DFT results

We ran r2SCAN on IrMgY2 [P4/mmm] and found that its Im ε_inter at ħω = 0.5 eV is 89, its Im ε_inter at ħω = 0.75 eV is 38, its Im ε_inter at ħω = 1 eV is 22, its Im ε_inter at ħω = 1.25 eV is 14, its Im ε_inter at ħω = 1.5 eV is 11 and its Im ε_inter at ħω = 2 eV is 14.

We ran r2SCAN on IrSr2N2 [I4/mmm] and found that its Im ε_inter at ħω = 3 eV is 10 and its Im ε_inter at ħω = 5 eV is 3.2.

We ran r2SCAN on RhFe2V [P4/mmm] and found that its Im ε_inter at ħω = 3 eV is 24 and its Im ε_inter at ħω = 5 eV is 7.5.

We ran r2SCAN on In5PdLa [P4/mmm] and found that its Im ε_inter at ħω = 0.5 eV is 49, its Im ε_inter at ħω = 0.75 eV is 36, its Im ε_inter at ħω = 1 eV is 32, its Im ε_inter at ħω = 1.25 eV is 29, its Im ε_inter at ħω = 1.5 eV is 32 and its Im ε_inter at ħω = 2 eV is 22.

We ran r2SCAN on Sn5Sc3 [Fddd] and found that its Im ε_inter at ħω = 0.5 eV is 69, its Im ε_inter at ħω = 0.75 eV is 52, its Im ε_inter at ħω = 1 eV is 46, its Im ε_inter at ħω = 1.25 eV is 40, its Im ε_inter at ħω = 1.5 eV is 32 and its Im ε_inter at ħω = 2 eV is 22.

When Zn6AgNb [P4/mmm] is calculated with r2SCAN, the Im ε_inter at ħω = 3 eV is 19 and the Im ε_inter at ħω = 5 eV is 11.

When La2IrZnC [P4/mmm] is calculated with r2SCAN, the Im ε_inter at ħω = 0.5 eV is 61, the Im ε_inter at ħω = 0.75 eV is 43, the Im ε_inter at ħω = 1 eV is 19, the Im ε_inter at ħω = 1.25 eV is 21, the Im ε_inter at ħω = 1.5 eV is 26 and the Im ε_inter at ħω = 2 eV is 14.

We ran r2SCAN+rVV10 on Ni2TaTeSe2 [P2_1/m] and found that its Im ε_inter at ħω = 0.5 eV is 24, its Im ε_inter at ħω = 0.75 eV is 11, its Im ε_inter at ħω = 1 eV is 7.0, its Im ε_inter at ħω = 1.25 eV is 8.6, its Im ε_inter at ħω = 1.5 eV is 9.7 and its Im ε_inter at ħω = 2 eV is 11.